| Formula | Space group | System | Functional | Electron mobility μe at room temperature along the second-highest-mobility axis (AMSET) [cm²/(V s)] | POP share of the total electron scattering rate at room temperature (pure crystal) [%] | Intrinsic electron–polar-phonon scattering rate at room temperature [per ps] | Electron mobility at n = 10¹⁹ cm⁻³ and 300 K (AMSET) [cm²/(V s)] | AMSET n-type conductivity at room temperature for n = 10¹⁹ cm⁻³ [S/cm] | Maximum n-type power factor along the best axis at room temperature (AMSET) [μW/(cm K²)] |
|---|---|---|---|---|---|---|---|---|---|
| La3BiO2S4 | No. 11 | temperature: 300, carriers: electrons, doping: 19 | r²SCAN | 8 | 95 | 88.9 | 11 | 18 | 34.5 |
| W3PoTe12O48 | P-1 | temperature: 300, carriers: electrons, doping: 19 | r²SCAN | 11 | 94 | 86.7 | 13 | 21 | 2.4 |
| TlAg6Cu6Al11S24 | No. 5 | temperature: 300, carriers: electrons, doping: 19 | r²SCAN | 54 | 90 | 39.1 | 35 | 56 | 2.8 |